Computed values

With LAK with a full core hole on r2SCAN geometries, we obtain for an O atom (of a hydroxyl; neighbours Zn at 2.05 Å (which has 4 O), Zn at 2.09 Å (5 O), In at 2.28 Å (6 O); H at 0.971 Å; 0.97 Å from the defect) at interstitial H (charge +1; as a hydroxyl; nearest metals Zn at 2.3 Å, Zn at 2.3 Å, Zn at 2.5 Å, In at 2.6 Å and Ga at 2.9 Å) in amorphous InGaZnO4 (smeared by 1 eV, energy axis anchored to the peak position measured for ZnO) (remark: not checked against measurements; a learned potential made the glass) a peak cross-section of the O K-edge absorption (1st of 2 peaks) of 1.70 Mb and a peak cross-section of the O K-edge absorption (2nd of 2 peaks) of 0.46 Mb.